Calculated properties

H-terminated Si(110) (one H per surface Si atom), etch step (*Si)(*SiH)2SiH + Cl2(g) → (*Si)(*SiH)SiHCl + *SiHCl (Cl2 breaking the Si-Si chain bond), 1.25 nm² slab model
functional: HSE06-D3(BJ)//r²SCAN+rVV10
remark: its k-points omit Γ, so the gap may be too wide
computed E_g of the thin slab before reaction, surface states included: 2.51 eV
HOMO level of the slab before the etch step (E_vac = 0): -5.55 eV
energy of the lowest unoccupied state of the initial slab, referenced to vacuum: -3.04 eV
computed thin-slab E_gap incl. surface states after reaction and desorption of any volatile product: 2.47 eV
highest occupied energy level of the slab relative to vacuum after the reaction step and removal of any gaseous product: -5.79 eV
bottom of the slab's unoccupied states relative to vacuum at the end of the step, with any evolved gas removed: -3.32 eV

H-terminated Ge(111) (one H per surface Ge atom), etch step (*Ge)SiH(OH)2 → *GeH + Si(OH)2(g) (Si(OH)2 leaving), 1.25 nm² slab model
functional: HSE06-D3(BJ)//r²SCAN+rVV10
remark: its k-points omit Γ, so the gap may be too wide
computed E_g of the thin slab before reaction, surface states included: 1.82 eV
HOMO level of the slab before the etch step (E_vac = 0): -5.21 eV
energy of the lowest unoccupied state of the initial slab, referenced to vacuum: -3.40 eV
computed thin-slab E_gap incl. surface states after reaction and desorption of any volatile product: 1.82 eV
highest occupied energy level of the slab relative to vacuum after the reaction step and removal of any gaseous product: -4.86 eV
bottom of the slab's unoccupied states relative to vacuum at the end of the step, with any evolved gas removed: -3.04 eV